Computed values

| Compound | Symmetry | Case | Functional | Defect formation energy (DFE) with E_F at the center of the band gap, under defect-favoring growth conditions [eV] | ΔH_f of the defect at E_F = E_VBM + E_g/2 on its energetically preferred site, in its most favorable growth limit [eV] |
|---|---|---|---|---|---|
| Cd2Te3Zn | Cc | copper-for-cadmium substitution (Cu_Cd) | the study of a defect (r2SCAN+rVV10, against HSE06's band edges) | 0.15 | 0.15 |